Calculated properties

crystal  symmetry  system  method  remark  result
amorphous In-Ga-Zn-O (In:Ga:Zn = 3:2:1)  -  In atom (neighbours O at 2.08, 2.10, 2.17, 2.17 and 2.18 Å; nearest metal In at 3.10 Å; 4.93 Å from the defect) at an O vacancy (charge +1; the missing O was bonded to 3 In and 1 Ga; nearest metals Ga at 1.8 Å, In at 2.3 Å, In at 2.6 Å, In at 2.7 Å and In at 3.7 Å)  DFT (r2SCAN)  not checked against measurements; a learned potential made the glass; this method's Ga and In couplings were 30 to 70% too small in two measured radicals; the isotropic part lacks core polarization; this form is never the stable one in HSE06  isotropic hyperfine parameter a for In-115 92.6 MHz; principal value of A(¹¹⁵In) with the smallest magnitude 91.3 MHz; principal hyperfine parameter A<sub>ii</sub> of ¹¹⁵In (second largest in magnitude) 91.5 MHz; ¹¹⁵In hyperfine interaction along the principal axis of strongest coupling 95.0 MHz
pair of neutral Nb and Tc atoms in vacuum  -  lowest state found, referenced to the free atoms  scalar-relativistic ωB97M-V  not checked against measurements  energy relative to the separated atoms at R = 0.7 Å 858.5 eV; energy relative to the separated atoms at R = 0.8 Å 513.1 eV; energy relative to the separated atoms at R = 0.9 Å 300.9 eV; energy relative to the separated atoms at R = 1 Å 175.8 eV; energy relative to the separated atoms at R = 1.1 Å 102.4 eV; energy relative to the separated atoms at R = 1.2 Å 58.54 eV
amorphous SiO<sub>2</sub> with 4.1 OH/nm²  -  WF6 adsorbed on a full inhibitor layer of bis(dimethylamino)dimethylsilane (bound by SiMe2(NMe2)2 + H* → SiC4H12N* + C2H7N; 2.1 per nm²), 10 Pa gas pressure, 1.45 nm² cell  transition-state theory on rev-vdW-DF2//r2SCAN+rVV10  not checked against measurements; one patch of a glass that a learned potential made; the slab has a lower form; with estimated vibrations  log10 θ<sub>mol</sub>,eq (fractional, non-reactive) at 400 °C -9.8
a shorted capacitor of tetragonal (P4mm) BaTiO3 (001) between Pt(001) electrodes  -  17 cation planes thick, ending in TiO2, at -1% biaxial strain, fcc Pt strained to fit the film, abrupt single-domain model, planes counted from the interface that the polarization points away from  r2SCAN+rVV10  not checked against measurements  average cation Bader charge in cation layer 1 2.18 e; average cation Bader charge in cation layer 2 1.57 e; average cation Bader charge in cation layer 3 2.29 e; average cation Bader charge in cation layer 4 1.56 e; average cation Bader charge in cation layer 5 2.29 e; average cation Bader charge in cation layer 6 1.56 e
Ba<sub>3</sub>Sn<sub>5</sub>  #63  r2SCAN-optimized geometry with lattice parameters b < a < c  r2SCAN+SOC + Boltzmann transport with a constant relaxation time  the same calculation in r2SCAN missed its lab check on Hall coefficients for a constant mean free path  ordinary low-field Hall coefficient R<sub>H</sub> for B ∥ a at 295 K (negative for electrons) 10.4 ×10⁻¹⁰ m³/C; ordinary Hall coefficient for B ∥ b and ω<sub>cτ</sub> ≪ 1 at 295 K (R<sub>H</sub> < 0 for electrons) 16.1 ×10⁻¹⁰ m³/C; initial slope dρ_H/dB of the ordinary Hall resistivity at 295 K for B ∥ c (negative if electron-like) -2.49 ×10⁻¹⁰ m³/C; low-field ordinary Hall constant at 295 K, averaged over field directions (positive if hole-like) 7.99 ×10⁻¹⁰ m³/C
amorphous In-Ga-Zn-O (In:Ga:Zn = 4:1:1)  -  O atom (bonded to 4 In; 2.82 Å from the defect) at an O vacancy holding two H (charge 0; as two H on metals; the missing O was bonded to 3 In and 1 Zn; nearest metals In at 2.1 Å, In at 2.1 Å, In at 2.1 Å, In at 3.3 Å and In at 3.8 Å)  DFT (r2SCAN)  such values missed their lab check; a learned potential made the glass; includes a lasting rearrangement of the glass; the sign means little, as η is near 1  C_Q(¹⁷O) -1.97 MHz; EFG tensor asymmetry 0.90
aqueous [Cr(NH3)3(OH)(H2O)2]²⁺  -  octahedral, quartet  ωB97M-V/SMD//B3LYP-D4 with no outer waters  -  E<sub>HOMO</sub> -10.009 eV; orbital energy of the possibly diffuse LUMO 0.417 eV; implicit solvation energy -917.2 kJ mol⁻¹; molecular dipole moment referenced to the center of mass 9.02 D
reaction Ru(PhEt)(chd)* → Ru(cyclo[CH2CHCHCHCHCH])(PhEt)* + H* on Ru(0001) precovered with 5.0 O per nm²  -  1.59 nm² cell, PhEt: ethylbenzene, chd: 1,3-cyclohexadiene  rev-vdW-DF2  this method missed its lab check on clean surfaces' barriers; any barrier to entering the layer is left out  transition-state energy referenced to the vapor-phase reactant -0.37 eV